We ran rev-vdW-DF2 on an ordered monolayer of the carboxylic acid C9H18O2 (R-COOH → RCOO* + ½ H2, R = octyl) on pristine Ir(111) (surface density 3.93 molecules per nm², 1 in each cell) and found that its number of gauche dihedrals in the tail chains is 0 per cell, its avg. no. of bonds to substrate is 2 per molecule and its bond length ⟨r(O_mol–Ir_surf)⟩ is 2.11 angstrom. When an ordered monolayer of the alcohol C12H26O (R-OH → RO* + ½ H2, R = dodecyl) on pristine Pt(111) (surface density 5 molecules per nm², 1 in each cell) is calculated with rev-vdW-DF2, the number of gauche dihedrals in the tail chains is 0 per cell, the avg. no. of bonds to substrate is 1 per molecule and the d(O_mol–Pt_surf) is 2.03 angstrom. We ran rev-vdW-DF2 on an ordered monolayer of the carboxylic acid C11H5F17O2 (R-COOH → RCOO* + H*, R = 1H,1H,2H,2H-perfluorodecyl, H* on a surface anion) on bare tetragonal SrTiO3(001), SrO-ended (surface density 2.2 molecules per nm², 2 in each cell) and found that its number of gauche dihedrals in the tail chains is 1 per cell, its avg. no. of bonds to substrate is 2.5 per molecule, its bond length ⟨r(O_mol–Sr_surf)⟩ is 2.48 angstrom and its d(F_mol–Sr_surf) is 2.92 angstrom. When an ordered monolayer of the sulfonic acid C10H5F17O3S (R-SO3H → RSO3* + H*, R = 1H,1H,2H,2H-perfluorodecyl, H* on a surface anion) on clean rutile GeO₂(110) (surface density 2.8 molecules per nm², 1 in each cell) is calculated with rev-vdW-DF2 (remark: sensitive to the slab's thickness), the number of gauche dihedrals in the tail chains is 0 per cell, the avg. no. of bonds to substrate is 2 per molecule and the bond length ⟨r(O_mol–Ge_surf)⟩ is 2.05 angstrom. We ran rev-vdW-DF2 on an ordered monolayer of the carboxylic acid C5H10O2 (R-COOH → RCOO* + H*, R = butyl, H* on a surface anion) on clean monoclinic ZrO₂(001) (surface density 3.73 molecules per nm², 1 in each cell) (remark: includes a rearrangement of the surface) and found that its number of gauche dihedrals in the tail chains is 0 per cell, its avg. no. of bonds to substrate is 3 per molecule and its bond length ⟨r(O_mol–Zr_surf)⟩ is 2.37 angstrom. When an ordered monolayer of the carboxylic acid C12H24O2 (R-COOH → RCOO* + ½ H2, R = undecyl) on pristine Ni(111) (surface density 5.5 molecules per nm², 2 in each cell) is calculated with rev-vdW-DF2, the number of gauche dihedrals in the tail chains is 0 per cell, the avg. no. of bonds to substrate is 2 per molecule and the bond length ⟨r(O_mol–Ni_surf)⟩ is 1.95 angstrom. When an ordered monolayer of the sulfonic acid C18H38O3S (R-SO3H → RSO3* + H*, R = octadecyl, H* on a surface anion) on bare (100) surface of MgO (surface density 3.25 molecules per nm², 2 in each cell) is calculated with rev-vdW-DF2, the number of gauche dihedrals in the tail chains is 0 per cell, the avg. no. of bonds to substrate is 2.5 per molecule and the bond length ⟨r(O_mol–Mg_surf)⟩ is 2.16 angstrom. We ran rev-vdW-DF2 on an ordered monolayer of the carboxylic acid C13H26O2 (R-COOH → RCOO* + ½ H2, R = dodecyl) on β-Mo₂N, clean (001) surface (surface density 3.69 molecules per nm², 2 in each cell) (remark: r2SCAN+rVV10's magnetism here may be an artefact) and found that its number of gauche dihedrals in the tail chains is 0 per cell, its avg. no. of bonds to substrate is 2 per molecule and its bond length ⟨r(O_mol–Mo_surf)⟩ is 2.11 angstrom. We ran rev-vdW-DF2 on an ordered monolayer of the thiol C18H38S (R-SH → RS* + ½ H2, R = octadecyl) on pristine Al(111) (surface density 3.63 molecules per nm², 1 in each cell) and found that its number of gauche dihedrals in the tail chains is 0 per cell, its avg. no. of bonds to substrate is 2 per molecule and its bond length ⟨r(S_mol–Al_surf)⟩ is 2.45 angstrom. When an ordered monolayer of the phosphonic acid C12H27O3P (R-PO(OH)2 → RPO3H* + ½ H2, R = dodecyl) on bare Cu(110) (4.46 molecules per nm², 2 per cell) is calculated with rev-vdW-DF2, the number of gauche dihedrals in the tail chains is 0 per cell, the avg. no. of bonds to substrate is 2.5 per molecule and the bond length ⟨r(O_mol–Cu_surf)⟩ is 2.02 angstrom.